- Br6 Cs1 Hg1 Y1 (P312), at a pressure of 2 GPa: r2SCAN relative volume change -14.08 %
- Ag2ZnSiS2Te2 (C2): PET-OMat-S (machine-learned potential) min. optical phonon freq. at Γ (imag. as negative) 38.46 cm⁻¹
- B2 N1 P1 (P-4m2), under uniaxial strain of +2% in the [001] direction: GFN1-xTB (tight binding) strain energy 4.322 meV per atom, uniaxial stress (+ tensile, − compressive) 7.858 GPa
- I1 S1 Y1 (R-3m): PET-OMAD-S+D3(BJ) (machine-learned potential) κ_l,avg (300 K) 1.859 W m-1 K-1, κ_L (⊥ c, 300 K) 2.351 W m-1 K-1, κ_L,c(300 K) 0.875 W m-1 K-1, direction-averaged lattice contribution to the thermal conductivity at 300 K with every element isotopically pure 1.864 W m-1 K-1
- Ge2 Nb1 Ti1 Y2 (P-4m2): PET-OMat-S (machine-learned potential) atomic volume 21 Å³ per atom
- C3 Ge1 Si3 Sn1 (Cm): PBEsol+D3(BJ) (remark: doubtful: it includes the strain energy of another functional's geometry) ΔH_f 0.3 eV atom⁻¹
- Ca1 O1 (P63/mmc): PET-OMat-S+D3(BJ) (machine-learned potential) κ_l,avg (300 K) 18.88 W m-1 K-1, κ_L (⊥ c, 300 K) 18.41 W m-1 K-1, κ_L,c(300 K) 19.81 W m-1 K-1, direction-averaged lattice contribution to the thermal conductivity at 300 K with every element isotopically pure 19.46 W m-1 K-1; vs observed: Ca1 O1 (Fm-3m): thermal conductivity = 13.9 W/(m K) (ceramic, pore-free)
- O4 Pt1 Ru1 (Cmmm), (001) biaxial strain, ε = +2.4%: AM05 atomic volume 11 Å³ per atom
- ordered Sn0.1Si0.3Ge0.6 (Cm): PBEsol (remark: without LO-TO splitting) maximum zone-center phonon frequency (no LO-TO splitting) 392 cm⁻¹
- Pb1 S3 Sn1 (C2/m): PBEsol ΔH_f -0.4 eV atom⁻¹
- C1 Mg1 Mo1 Ni2 (P4/mmm), constrained to the MgFeNi2C lattice: PBEsol DOS within ~0.2 eV of E_F 0.903 states/eV per atom, spin polarisation of the electronic states near the Fermi level -6.78 %, maximum local spin moment 0.290 Bohr magnetons
- B2 Co3 Sc1 (P6/mmm): PBEsol DOS within ~0.2 eV of E_F 0.544 states/eV per atom, unscreened plasma energy averaged over polarisation directions 4.498 eV, intraband plasma frequency ω_p (E ∥ ab) 2.145 eV, intraband plasma frequency ω_p (E ∥ c) 7.176 eV, bulk resistivity × MFP, directional mean 10.87 10⁻¹⁶ Ω m², (ρλ)_ab 35.84 10⁻¹⁶ Ω m²
- Au1 In4 (Ccce): r2SCAN theoretical electronic band gap 0.0 eV
- Cu2 S2 Si1 Te1 (Imm2), at a pressure of 8 GPa: HSEsol theoretical smallest valence-to-conduction band gap at the same k-point 1.926 eV
- Al2 Co3 V1 (P4/mmm), under uniaxial strain of -2.4% in the [001] direction: r2SCAN DOS within ~0.2 eV of E_F 0.508 states/eV per atom, spin polarisation of the electronic states near the Fermi level 79.09 %, maximum local spin moment 0.993 Bohr magnetons, strain energy 3.099 meV per atom, uniaxial stress (+ tensile, − compressive) -4.288 GPa
- Ba1 Li4 Sb2 (R-3m): PBEsol (remark: doubtful) ε_∞ (isotropic average) 10.09, κ_l,avg (300 K) 2.820 W m-1 K-1, κ_L (⊥ c, 300 K) 3.188 W m-1 K-1, κ_L,c(300 K) 2.086 W m-1 K-1, direction-averaged lattice contribution to the thermal conductivity at 300 K with every element isotopically pure 2.845 W m-1 K-1, isotropically averaged refractive index n(λ → ∞) 3.176
- Mg8Cu2AlZn (P422), +0.5% uniaxial strain along [001]: PBEsol min. optical phonon freq. at Γ (imag. as negative) 100.4 cm⁻¹
- rocksalt LiCl: GW (G0W0@PBE) theoretical electronic band gap 9.3 eV; vs observed: band gap = 9.3 eV (NaCl structure)
- Hf1 Ni4 Si4 Ta1 (Cmmm): optPBE-vdW atomic volume 13 Å³ per atom
- Ba2 Sb1 (Fm-3m): HSE06 atomic volume 46 Å³ per atom
- C1 Hf2 N3 Ti2 (P-3m1): HSE06 (remark: without LO-TO splitting) maximum zone-center phonon frequency (no LO-TO splitting) 739 cm⁻¹
- Sr3CaS4 (Pm-3m): HSE06 theoretical electronic band gap 3.5 eV
- Au1 Cu1 Hf1 In1 (F-43m): WC DOS within ~0.2 eV of E_F 0.332 states/eV per atom, average Fermi velocity 7.144 10⁵ m/s
- Cu1 In1 O8 W2 (C2/c): HSE06 theoretical electronic band gap 2.1 eV